With HSE, we obtain for Au2BiBr5 in I4/m a computed min. direct gap of 2.07 eV.